With HSE, we obtain for a substitutional As impurity at the Zr site in monoclinic ZrO2 (space group P2_1/c) (charge 0, spin 1/2, about C1 symmetry, nucleus: Zr with 7 O at 2.04 to 2.27 Å, 3.68 Å from the atom with the most spin) (remark: this charge is never the stable one) a quadrupolar coupling constant of ⁹¹Zr of 24.6 MHz, a η of 0.54, an integrated spin magnetization in the atom's Voronoi volume of 0.008 electrons, a PAW-sphere s spin population of the atom of 0.002 electrons, a p contribution to the site's PAW-sphere spin magnetisation of 0.001 electrons and a N_d↑ − N_d↓ in the atom's PAW sphere of 0.005 electrons. With r²SCAN on HSE06 geometries, we obtain for a vacancy of Hf in HfZrO4 (space group Pc) (polar orthorhombic phase, Hf and Zr in alternate (001) planes, charge -3, spin 1/2, about C1 symmetry, nucleus: Zr with 7 O at 2.03 to 2.31 Å, 4.14 Å from the atom with the most spin) (remark: this charge is never the stable one) a quadrupolar coupling constant of ⁹¹Zr of 23.7 MHz and an integrated spin magnetization in the atom's Voronoi volume of 0.008 electrons.